Computed values

InGaZnO4 (amorphous), O atom (bonded to 1 In, 1 Ga and 1 Zn at 1.82 to 2.06 Å), quenched structure 1, no defects by r2SCAN with semicore states (remark: such values missed their lab check; a learned potential made the glass) → C_Q(¹⁷O) -4.50 MHz